DFT results

At the PET-OMat-S (machine-learned potential) level, Ag2CdSnSe4 in Ama2 shows a bulk modulus B of 40 GPa.